monoclinic FrSrAsO4 [P21/m] / DFT (r2SCAN) / DOS effective mass md* of the conduction band 0.41 mₑ / conduction-band effective DOS at room temperature 6.6e+18 per cm³ / ΔE to next CB 1.89 eV / hole effective mass 13 mₑ / hole DOS effective mass 11 mₑ / NV (300 K) 9.4e+20 per cm³
Pb2Gd2O7 pyrochlore / DFT (r2SCAN) / DOS effective mass md* of the conduction band 0.33 mₑ / conduction-band effective DOS at room temperature 4.7e+18 per cm³ / gap to the next-higher conduction band in the same spin channel 2.16 eV / hole effective mass 2.3 mₑ / hole DOS effective mass 5.1 mₑ / NV (300 K) 2.9e+20 per cm³
Co3U2O8 [Pnnm] / r2SCAN+U / DOS effective mass md* of the conduction band 12 mₑ / conduction-band effective DOS at room temperature 1e+21 per cm³ / gap to the next-higher conduction band in the same spin channel 0.00 eV / hole DOS effective mass 31 mₑ / NV (300 K) 4.3e+21 per cm³ / energy separation to the next valence band of the same spin 0.00 eV
monoclinic Sr3CuIrO6 [C2/c] / DFT (r2SCAN) / DOS effective mass md* of the conduction band 11 mₑ / conduction-band effective DOS at room temperature 9.8e+20 per cm³ / gap to the next-higher conduction band in the same spin channel 0.31 eV / hole effective mass 4.2 mₑ / hole DOS effective mass 5.4 mₑ / NV (300 K) 3.2e+20 per cm³
monoclinic AcCoF6 [C2/m] / r2SCAN+U / DOS effective mass md* of the conduction band 22 mₑ / conduction-band effective DOS at room temperature 2.5e+21 per cm³ / gap to the next-higher conduction band in the same spin channel 0.00 eV / hole effective mass 19 mₑ / hole DOS effective mass 14 mₑ / NV (300 K) 1.3e+21 per cm³
monoclinic C14H19NO5S [P21] / r2SCAN+rVV10 / DOS effective mass md* of the conduction band 10 mₑ / conduction-band effective DOS at room temperature 8.2e+20 per cm³ / ΔE to next CB 0.00 eV / hole effective mass 11 mₑ / hole DOS effective mass 12 mₑ / NV (300 K) 1e+21 per cm³
tetragonal Cs2RbMn2Cl7 [I4/mmm] / r2SCAN+U+rVV10 / DOS effective mass md* of the conduction band 3.4 mₑ / conduction-band effective DOS at room temperature 1.6e+20 per cm³ / gap to the next-higher conduction band in the same spin channel 0.00 eV / hole effective mass 7.2 mₑ / hole DOS effective mass 8.5 mₑ / NV (300 K) 6.2e+20 per cm³
triclinic C30H26N12S2 [P-1] / r2SCAN+rVV10 / DOS effective mass md* of the conduction band 15 mₑ / conduction-band effective DOS at room temperature 1.4e+21 per cm³ / ΔE to next CB 0.07 eV / hole effective mass 7.7 mₑ / hole DOS effective mass 6.7 mₑ / NV (300 K) 4.3e+20 per cm³
tetragonal Cs2RhF6 [I4/mmm] / DFT (r2SCAN) / DOS effective mass md* of the conduction band 5.4 mₑ / conduction-band effective DOS at room temperature 3.2e+20 per cm³ / gap to the next-higher conduction band in the same spin channel 2.45 eV / E_CBM(opposite spin) − E_CBM 2.29 eV / hole effective mass 40 mₑ / hole DOS effective mass 23 mₑ
monoclinic NaIn2MoF8 [C2/m] / r2SCAN+U / DOS effective mass md* of the conduction band 2.9 mₑ / conduction-band effective DOS at room temperature 1.3e+20 per cm³ / gap to the next-higher conduction band in the same spin channel 1.37 eV / E_CBM(opposite spin) − E_CBM 0.03 eV / hole effective mass 3.9 mₑ / hole DOS effective mass 3.6 mₑ
orthorhombic Ga2GeO5 [Pnnm] / DFT (r2SCAN) / DOS effective mass md* of the conduction band 0.32 mₑ / conduction-band effective DOS at room temperature 4.5e+18 per cm³ / ΔE to next CB 2.66 eV / hole effective mass 5.4 mₑ / hole DOS effective mass 6.1 mₑ / NV (300 K) 3.8e+20 per cm³
TlCrMoF6 [C2/c] / r2SCAN+U / DOS effective mass md* of the conduction band 15 mₑ / conduction-band effective DOS at room temperature 1.4e+21 per cm³ / gap to the next-higher conduction band in the same spin channel 0.00 eV / hole DOS effective mass 24 mₑ / NV (300 K) 3e+21 per cm³ / energy separation to the next valence band of the same spin 0.00 eV
triclinic C22H16CuN10O6 [P-1] / r2SCAN+rVV10 / DOS effective mass md* of the conduction band 16 mₑ / conduction-band effective DOS at room temperature 1.7e+21 per cm³ / gap to the next-higher conduction band in the same spin channel 0.85 eV / E_CBM(opposite spin) − E_CBM 0.82 eV / hole DOS effective mass 9.9 mₑ / NV (300 K) 7.8e+20 per cm³
monoclinic Rb2Ni2TeO6 [C2/m] / r2SCAN+U / DOS effective mass md* of the conduction band 0.47 mₑ / conduction-band effective DOS at room temperature 8.1e+18 per cm³ / gap to the next-higher conduction band in the same spin channel 1.00 eV / hole effective mass 13 mₑ / hole DOS effective mass 16 mₑ / NV (300 K) 1.6e+21 per cm³
cubic Rb4Br3Cl [Pm-3m] / r2SCAN+rVV10 / DOS effective mass md* of the conduction band 0.39 mₑ / conduction-band effective DOS at room temperature 6.1e+18 per cm³ / ΔE to next CB 1.02 eV / hole effective mass 3.2 mₑ / hole DOS effective mass 7.2 mₑ / NV (300 K) 4.8e+20 per cm³
tetragonal RbSmS4 [P4/nbm] / r2SCAN+rVV10 / DOS effective mass md* of the conduction band 2.3 mₑ / conduction-band effective DOS at room temperature 8.8e+19 per cm³ / ΔE to next CB 0.39 eV / hole effective mass 0.50 mₑ / hole DOS effective mass 1.2 mₑ / NV (300 K) 3.2e+19 per cm³